First-principles data

Q: What does HISS give for low-density a-InGaZnO4 (5.53 g/cm³) with interstitial H (independent structural model 8 with 168 atoms) (remark: a learned potential made the glass; the activation energy is too high, to judge by measurements)?
A: The long-range migration barrier from the deepest site (charge +1) is 1.76 eV.

Q: What does B2GP-PLYP-D3(BJ)//ωB97X-D3(BJ) give for the gas-phase dissociation SiMe2Ph → SiMe2 + Ph (remark: not checked against measurements)?
A: The bond dissociation energy at 0 K is 3.28 eV.

Q: What does RPBE at r²SCAN's lattice give for O_i-O_i in β-trisilicon tetranitride in No. 176 (charge state -2, C1 symmetry) (remark: the defect has a further local mode, which wasn't calculated)?
A: The mean distance from O to 2 Si neighbours (for the defect's O with the longer distance to its nearest Si) is 1.678 Å, the bond length O-Si (the shortest at the defect) is 1.622 Å and the bond length N-N (at the defect) is 1.445 Å.

Task: estimate the r²SCAN with HSE06 band edges result for the point defect N_i in alpha-quartz silicon(IV) oxide in No. 154 (growth conditions chosen to minimise the dopant's formation energy, N chemical potential -1.03 eV referenced to the element) (remark: a lower state may be missing; an unsure finite-size correction; not checked against measurements).
Answer: formation energy with Fermi level at valence band top (charge +3) 1.85 eV and formation energy with Fermi level at valence band top (charge -3) 22.98 eV